Calculated properties

compound	space group	method	remark	enthalpy of formation [eV atom⁻¹]
trigonal La2CN2O2	P-3m1	SevenNet-0 (machine-learned potential)	-	-2.21
hexagonal intermetallic ScHf3Ti2	P-62m	MACE-MPA-0 (machine-learned potential)	-	0.03
rhombohedral molybdenum tin nitride Mo2SnN	R3m	r²SCAN	-	0.02
cubic intermetallic Ti6PdIn	Pm-3	HSE	doubtful: it includes the strain energy of another functional's geometry	-0.24